DFT results

Crystal & Symmetry & System & Functional & Remark & Result \\
\hline
CsN9Sr & C2/c, monoclinic & - & DFT (r2SCAN) & - & root-mean-square displacement of nitrogen atoms along a at 298 K 0.155 Å; u_rms(N) along b at 298 K 0.132 Å; √⟨u_c²⟩ of N at 298 K 0.147 Å \\
La3NiPd2Sn3 & P-62m, hexagonal & - & DFT (r2SCAN) & - & electron–phonon coupling constant λ 0.13; partial λ of the lowest three phonon branches relative to λ_tot 23 %; SC transition temperature (Tc) 0.00 K; anisotropic Tc 0.00 K; phonon-enhanced Sommerfeld coefficient 5.3 mJ/(K² mol of formula units); sum of the spin-up and spin-down DOS at the Fermi energy 0.22 per eV per atom \\
K3O9U2Zr & P3m1, trigonal & - & r²SCAN+U & - & F_vib including zero-point energy at 50 K 49 meV per atom; F_vib including zero-point energy at 100 K 46 meV per atom; F_vib including zero-point energy at 200 K 33 meV per atom; F_vib including zero-point energy at 298 K 10 meV per atom; F_vib including zero-point energy at 600 K -98 meV per atom; F_vib including zero-point energy at 1000 K -299 meV per atom \\
Cu2CdSnTe3Se & Cm & at 300 K & r²SCAN+rVV10 & - & lattice contribution to the thermal conductivity 4.2 W/(m·K); lattice thermal conductivity without isotope scattering 4.2 W/(m·K); lattice thermal conductivity κL for 100 nm grains 2.2 W/(m·K); phonon thermal diffusivity Dph 3.0 mm²/s; CV per unit volume 1.42 MJ/(m³ K); heat-capacity-weighted mean anharmonic linewidth relative to frequency (%) 2.3 \\
Al2CaO6Si & Cc, monoclinic & - & DFT (r2SCAN) & signs depend on the cell's orientation & e11 coefficient -0.36 C m⁻²; e12 coefficient -0.44 C m⁻²; e13 coefficient -0.08 C m⁻²; e15 coefficient 0.13 C m⁻²; e24 coefficient 0.06 C m⁻²; e26 coefficient -0.07 C m⁻² \\
B3CsO5 & P212121, orthorhombic & - & DFT (r2SCAN) & - & average on-site force constant of Cs 30 N/m; average on-site force constant of B 625 N/m; average on-site force constant of O 443 N/m \\
AsSBr & P21/c & - & r²SCAN+rVV10 & - & As RMS displacement per axis at 298 K 0.141 Å; S RMS displacement per axis at 298 K 0.145 Å; Br RMS displacement per axis at 298 K 0.158 Å \\
GaO6Sm3 & Cmc21, orthorhombic & - & DFT (r2SCAN) & - & frequency of the strongest IR mode 312 cm-1; absolute infrared intensity of the most intense band 1441 km/mol; IR intensity summed over all modes 7506 km/mol; highest longitudinal-optic (LO) polar mode frequency 668 cm-1 \\
CSeY2 & R3m, rhombohedral & calculated at 600 K & DFT (r2SCAN) & - & lattice contribution to the thermal conductivity 4.4 W/(m·K); lattice thermal conductivity without isotope scattering 4.5 W/(m·K); lattice thermal conductivity κL for 100 nm grains 3.6 W/(m·K); phonon thermal diffusivity Dph 2.2 mm²/s; CV per unit volume 1.98 MJ/(m³ K); heat-capacity-weighted mean anharmonic linewidth relative to frequency (%) 3.6 \\
ordered GeSe0.25S0.75 & P-1, triclinic & - & r²SCAN+rVV10 & - & high-frequency edge of the phonon DOS 326 cm-1; mean vibrational frequency 170 cm-1; Debye temperature from the first moment of the phonon density of states 326 K; largest phonon DOS gap 31 cm-1; E_ZPE 31.6 meV per atom; specific heat at constant volume at 298 K 0.401 kJ/(kg K) \\
BiPdTe & P213 & - & r²SCAN+rVV10 & - & total DOS at the Fermi energy calculated with SOC 0.50 per eV per atom \\
VSbO2F6 & P-1 & electrons & HSE06 with spin–orbit coupling & The electrons are so heavy that they may hop rather than move in bands, which the calculation assumes & (PF/τ)_max (300 K) 4.6 ×10¹⁰ W/(m K² s); (PF/τ)_max (600 K) 3.2 ×10¹⁰ W/(m K² s); (PF/τ)_max (900 K) 3.1 ×10¹⁰ W/(m K² s) \\